* Ge(100)-(2×1):H with one H per dimer atom versus amorphous SiO₂ with 4.1 OH nm⁻², initial uptake of tricarbonyl(trimethylenemethane)ruthenium with no inhibitor, precursor partial pressure 10 Pa: transition-state theory on r2SCAN+rVV10 (no better than guessing on published processes) (remark: this method missed its lab check on sticking probabilities; first steps on ideal surfaces, not a film's selectivity; one patch of a glass that a learned potential made; the limits are for a further step that takes 1 s or no time; the reference surface relaxed to a lower form; the slab has a lower form; this approach missed its lab check on selectivity) lower limit of the log10 uptake rate ratio (H-terminated Ge/SiO₂) at 250 °C -6.7, lower limit of the log10 uptake rate ratio (H-terminated Ge/SiO₂) at 350 °C -5.2, log10 uptake rate ratio (H-terminated Ge/SiO₂, 250 °C, upper bound) -5.2, log10 uptake rate ratio (H-terminated Ge/SiO₂, 350 °C, upper bound) -1.9